Calculated properties

Task: estimate the PET-MAD-S 1.6 (machine-learned potential) result for YSc₃BiTe₃ in Amm2.
Answer: heat of formation -1.3 eV atom⁻¹

Task: estimate the DFT (LDA) result for TlHgInBr5Cl in P1 (remark: doubtful: it relaxed to a cell whose proportions differ from the given one's by over 8%).
Answer: heat of formation -1.1 eV atom⁻¹

Q: What does DFT-r2SCAN give for Mg₃RhPt₂ in P-3m1?
A: The heat of formation is -0.8 eV atom⁻¹.

Q: What does DFT-PBEsol give for MnFe₂Co₂ in P-1?
A: The heat of formation is 0.1 eV atom⁻¹.

Q: What does DFT-r2SCAN give for BaPb₃V₂O₈ in Amm2?
A: The heat of formation is -2.1 eV atom⁻¹.

Q: What does MACE-MPA-0 (machine-learned potential) give for RbK₃Sn₂I₁₂ in P1?
A: The heat of formation is -1.0 eV atom⁻¹.

Q: What does DFT-r2SCAN give for VZn₂CdGa₃ in C2/m?
A: The heat of formation is -0.1 eV atom⁻¹.

Task: estimate the SevenNet-0 (machine-learned potential) result for Mg₂HfGeO₆ in R3.
Answer: heat of formation -2.7 eV atom⁻¹

Q: What does DFT-r2SCAN give for La₃Pd₃Ge in Imm2?
A: The heat of formation is -0.9 eV atom⁻¹.

Task: estimate the DFT-r2SCAN result for SnGe in C2/m.
Answer: heat of formation 0.2 eV atom⁻¹

Q: What does RPA@r2SCAN give for Mn₃CrAl₄B₄ in Cm (remark: doubtful: it includes the strain energy of another functional's geometry)?
A: The heat of formation is -0.3 eV atom⁻¹.

Task: estimate the r2SCAN+rVV10 result for CaBi₂O₄ in C2/m.
Answer: heat of formation -1.9 eV atom⁻¹

Q: What does vdW-DF3-opt2 give for Y2SnN in P63/mmc (remark: doubtful: it includes the strain energy of another functional's geometry)?
A: The heat of formation is -1.3 eV atom⁻¹.

Task: estimate the DFT-HSE06 result for Cs2La2SSe3 in P3m1.
Answer: heat of formation -2.0 eV atom⁻¹

Task: estimate the r2SCAN+D3(BJ) result for SrO₂ (strontium peroxide) in Cmcm.
Answer: heat of formation -2.1 eV atom⁻¹
In the lab, SrO2 (I4/mmm) shows a formation enthalpy of -156.4 kcal/mol (single crystal, 298 K).

Task: estimate the DFT-HSE06 result for SrWO3 in Imma (remark: doubtful: it includes the strain energy of another functional's geometry).
Answer: heat of formation -2.3 eV atom⁻¹

Task: estimate the DFT (LDA) result for ordered AlP₀.₈As₀.₂ in Cm (remark: doubtful: it includes the strain energy of another functional's geometry).
Answer: heat of formation -0.6 eV atom⁻¹

Task: estimate the DFT-r2SCAN result for Sc3CrS6 in R-3.
Answer: heat of formation -1.9 eV atom⁻¹

Q: What does r2SCAN-L give for VB (vanadium monoboride) in Pnma (remark: doubtful: it includes the strain energy of another functional's geometry)?
A: The heat of formation is -0.8 eV atom⁻¹.
Experimentally, VB (Cmcm) has a formation enthalpy of -138.49 kJ/mol (298 K).

Q: What does DFT-PBEsol give for InGaAl₂NP₃ in Cm?
A: The heat of formation is -0.3 eV atom⁻¹.

Q: What does TM give for ScWN₃ in P2₁/m (remark: doubtful: it includes the strain energy of another functional's geometry)?
A: The heat of formation is -0.9 eV atom⁻¹.

Q: What does DFT (LDA) give for Nb₂CrMn in Fm-3m (remark: doubtful: it includes the strain energy of another functional's geometry)?
A: The heat of formation is 0.0 eV atom⁻¹.

Task: estimate the DFT (LDA) result for beta-K2SO4-type barium orthosilicate (remark: doubtful: it includes the strain energy of another functional's geometry).
Answer: heat of formation -3.3 eV atom⁻¹
As measured, Ba2SiO4 (Pnma) has a formation enthalpy of -2284.9 kJ/mol, or -3.383 eV/atom (298 K).

Task: estimate the DFT-r2SCAN result for W₃Ta₂MoAl₂ in Pm.
Answer: heat of formation -0.2 eV atom⁻¹